compound  case  method  remark  result
isolated neutral Ge–Tl atom pair  lowest-energy electronic solution found, head-on encounter, energy as E$_{CM}$  scalar-relativistic MP2  not checked against measurements; lacks spin-orbit coupling, which matters here  r$_{min}$ at 1 eV 1.990 angstrom; r$_{min}$ at 3 eV 1.868 angstrom; r$_{min}$ at 10 eV 1.659 angstrom; r$_{min}$ at 30 eV 1.429 angstrom; r$_{min}$ at 100 eV 1.165 angstrom
InGaZnO$_{4}$ (amorphous, quench rate = 3 K/ps)  O atom (bonded to 1 In, 1 Ga and 2 Zn; 2.81 Å from the defect) at interstitial H (charge +1; as a hydroxyl; nearest metals Zn at 2.5 Å, Zn at 2.6 Å, In at 2.7 Å, Zn at 2.9 Å and Zn at 3.0 Å)  r²SCAN  not checked against measurements; a learned potential made the glass; without the cell's charged background, about 0.2 eV higher per unit of positive charge; with the core hole its sign may differ  initial-state chemical shift of the O 1s binding energy from its mean in the defect-free film 0.32 eV; ΔE$_{B}$(O 1s, initial state) with respect to the same site in the defect-free cell 0.03 eV
Cu/GaSe monolayer with one upper-face Se monovacancy (one Cu atom, no substrate)  -  r2SCAN+rVV10  not checked against measurements; a trap on the path costs more to leave; from below, a trap on the path costs more to leave; leaving the opening costs more  energy barrier for penetration through the sheet from above, measured from the landing site 1.34 eV; activation energy for passing through the sheet from below, starting from the landing site 0.13 eV
cyclo[C(C)CHCHCHCH]_ad + O_ad → cyclo[C(C)CCHCHCH]_ad + OH_ad on the (111) surface of Rh  -  RPBE//rev-vdW-DF2  not checked against measurements  reaction energy with each species adsorbed separately 0.74 eV
SiCl$_{2}$ on clean C54-TiSi$_{2}$(001)  coverage 0.64 per nm², reacted: split into Si (on Si and Ti) and 2 × Cl (on Ti), 2 Si-Cl bonds opened  rev-vdW-DF2  not checked against measurements; the thin slab distorts; the surface is metastable, as it has a lower form; other products may be lower  reaction energy for chemisorption from the gas, with reaction at the surface (negative = exothermic) -4.35 eV
lutetium-doped wurtzite Ga$_{0.75}$Sc$_{0.25}$N (2.08% of cation sites)  0 GPa, one Ga$_{35}$Sc$_{12}$LuN$_{48}$ quasirandom supercell, lowest of the unconstrained ferroelectric switching paths found, 48 formula units  r²SCAN  not checked against measurements  barrier height for polarization switching 86.8 meV per formula unit
Cu (111), bare  reaction [C6H5S]* + HfCp(NMe2)3 → NMe2* + [C6H5S]Hf(C5H5)(NMe2)2 (HfCp(NMe2)3 = (cyclopentadienyl)tris(dimethylamido)hafnium) at a full inhibitor layer of benzenethiol (bound by PhSH → C6H5S* + ½ H2; 5.4 per nm²), less one molecule per cell,, A = 1.48 nm², P = 10 Pa  transition-state theory on r2SCAN+rVV10  not checked against measurements; a higher saddle may lie on the way; a surface atom is drawn up, over an unknown barrier; an inhibitor lifts off the surface, over an unknown barrier; from a constrained structure, not a true saddle; with estimated vibrations  Arrhenius activation energy of the surface reaction starting from the adsorbed state at 250 °C 2.14 eV; log10 of the pre-exponential factor for the reaction from the adsorbed state in s⁻¹ at 250 °C 12.7; decadic logarithm of the rate coefficient in s⁻¹ for reaction out of the adsorbed state at 250 °C -7.9; log10 k$_{r}$ (reverse reaction, k$_{r}$ in s⁻¹) at 250 °C 12.7; log10 of the reaction probability per surface collision at 250 °C -28.5
pseudomorphic Mg on bare MgO(100)  -  r2SCAN+rVV10  this method missed its lab check on wetting  wetting energy per atom for monolayer 1 (relative to unstrained bulk metal, negative if wetting is favorable) 0.46 eV; energy per atom to add ML 2, referenced to strain-free bulk metal 0.11 eV; energy per atom to add ML 3, referenced to strain-free bulk metal 0.07 eV; areal energy cost of depositing the first monolayer from the bulk metal (negative if favorable) 0.83 J m⁻²; first-layer binding energy per atom with respect to isolated gas-phase atoms (positive if bound) 1.36 eV
polar orthorhombic (Pca21) HfO2  (111) film at +1% biaxial strain, uniform polarization reversal with oxygen crossing the cation planes, through Pbcm  LDA  not checked against measurements  barrier height for polarization switching 178.8 meV per formula unit; ferroelectric polarization P$_{s}$ along c, half of the total reversal 2P_s 68.6 μC cm⁻²
Ru (0001), bare  MoO2Cl2 adsorbed on a full inhibitor layer of acetic acid (bound by AcOH → C2H3O2* + ½ H2; 7.6 per nm²), less one molecule per cell,, A = 1.57 nm², P = 10 Pa  transition-state theory on rev-vdW-DF2//r2SCAN+rVV10  not checked against measurements; the adsorbed precursor is ionized, so this holds only at about one per cell; with estimated vibrations  log₁₀ of the equilibrium fractional surface coverage of the undissociated molecule at 400 °C, reactions excluded -8.7
S substituting for Mo at the coincidence interface of tetragonal MoSi2(110) with β-Si3N4(0001)  interfacial solute density of one atom per 0.53 nm², 3:1 surface cells in coincidence at 29.9°, Si$_{3}$N$_{4}$ side strained by 3.1% and 2.8%  PBEsol  the same calculation in r2SCAN missed its lab check; an idealized interface, with no sites tried inside the Si3N4; the fracture surfaces are metastable; includes a transfer of charge that parted faces wouldn't have  solute-induced change in the work of separation per solute atom in the Rice-Wang model, solute on the Si$_{3}$N$_{4}$ side after fracture (negative = embrittling) 0.38 eV
bare Si$_{0.5}$Ge$_{0.5}$(100) in the p(2×2) buckled-dimer reconstruction  reaction PH2(tBu) → PH2* + tBu* (PH2(tBu) = (tert-butyl)phosphine), A = 1.22 nm², P = 10 Pa  transition-state theory on optB88-vdW//r2SCAN+rVV10  r2SCAN+rVV10 missed its lab check on sticking probabilities; a lower path may exist; one random arrangement of the alloy; with estimated vibrations  decadic logarithm of the rate coefficient in s⁻¹ for reaction out of the adsorbed state at 250 °C -10.9